Computed values

DFT (r2SCAN) predicts that SrIn2GeSi in #156 has a ⟨V_Bader⟩(Sr) of 20.3 Å³, a ⟨V_Bader⟩(In) of 24.9 Å³, a ⟨V_Bader⟩(Ge) of 31.3 Å³ and a ⟨V_Bader⟩(Si) of 30.7 Å³.